Task: estimate the r2SCAN+rVV10 result for LaAcBr2 in #164.
Answer: E_f -1.55 eV atom⁻¹

Task: estimate the r2SCAN+rVV10 result for FePdAs4 in Fdd2.
Answer: E_f -0.24 eV atom⁻¹

Task: estimate the r²SCAN result for MgZn2-type ZrRe2.
Answer: E_f -0.41 eV atom⁻¹

Q: What does r²SCAN give for Ni5AlSe in P4/mmm?
A: The E_f is -0.28 eV atom⁻¹.

Q: What does r²SCAN give for SrSnS2 in #166?
A: The E_f is -1.38 eV atom⁻¹.

Task: estimate the r²SCAN result for chalcopyrite NaPN2 in I-42d.
Answer: E_f -0.80 eV atom⁻¹

Task: estimate the r2SCAN+rVV10 result for PbSe2 in #140.
Answer: E_f -0.42 eV atom⁻¹

Q: What does r²SCAN give for ScMoCN in #186?
A: The E_f is -1.04 eV atom⁻¹.

Q: What does r²SCAN give for SmPaC2 in #166?
A: The E_f is -0.48 eV atom⁻¹.

Task: estimate the r²SCAN result for K2MgCl4 in P21.
Answer: E_f -2.19 eV atom⁻¹

Q: What does r²SCAN give for LiCuAl in #194?
A: The E_f is -0.18 eV atom⁻¹.

Q: What does r²SCAN give for LiPS2 in Cc?
A: The E_f is -0.72 eV atom⁻¹.

Q: What does r2SCAN+rVV10 give for Li5CuAs2 in Pmmn?
A: The E_f is -0.68 eV atom⁻¹.

Q: What does r2SCAN+U give for Mn3MoO6 in #146?
A: The E_f is -2.01 eV atom⁻¹.

Task: estimate the r2SCANh result for CsTaB2O6 in #8.
Answer: E_f -2.81 eV atom⁻¹

Q: What does r²SCAN give for CaCdB8O14 in #6?
A: The E_f is -2.58 eV atom⁻¹.